trigonal ZrP2O6F2 (#164), ultrathin sheet, 2 layers
functional: DFT-LDA
electron affinity: 4.0 eV

tetragonal IrPdGe (iridium palladium germanide) (#129), (100)-oriented surface, 9.6 Å film
functional: WC
density of states within about 0.2 eV of the Fermi level: 0.626 states/eV per atom

monoclinic Mg-Pd-Cu compound MgPd2Cu (#12), Zn(Cu), 1 in 8
functional: HSE06 hybrid DFT
remark: doubtful: it relaxed to a cell whose proportions differ from the given one's by over 8%
density of states within about 0.4 eV of the Fermi level: 0.182 states/eV per atom

tetragonal Ti-Ta-Sn compound TiTaSn4 (#140), Zr(Ta), 1 in 4
functional: DFT (PBEsol)
substitution energy: -0.6 eV